Q: What does r²SCAN give for triclinic FeTa₃O₆F₆ [P1̄]?
A: The E_f is -3.09 eV per atom.